GaAuMn6C2 (No. 123), -0.5% biaxial strain in the (100) plane; optB88-vdW (remark: doubtful: it includes the strain energy of another functional's geometry); total energy per atom referenced to zero strain: 0.627 meV atom⁻¹
InAl3P4 (No. 38), +1.5% uniaxial strain along [100]; AM05; total energy per atom referenced to zero strain: 1.800 meV atom⁻¹; uniaxial stress σ (positive in tension): 1.685 GPa